Formula  Case  Method  Remark  Reaction energy for separately adsorbed reactants and products [eV]
conversion of adsorbed MoHOF3 and adsorbed hydrogen into adsorbed MoOF3 and adsorbed H2 on Mo(110)  -  rev-vdW-DF2  this method puts whole depositions too far uphill  0.34
reaction RuO(tmm)* → Ru(tmm)* + O* on Ru(10-15)  tmm: trimethylenemethane  r2SCAN+rVV10//rev-vdW-DF2  this method puts whole depositions too far uphill  -0.01